When Mo on C's site in Si2CN4 (Aea2) is calculated with r²SCAN, the QTAIM charge of the Mo atom with the defect in the -4 charge state is 1.96 e.